First-principles data

compound, space group, system, functional, strain energy Es [meV per atom], "σ (uniaxial, tension positive) [GPa]"
SrCO3, R3m, +1.5% uniaxial strain along [0001], DFT (r2SCAN), 0.167, 0.626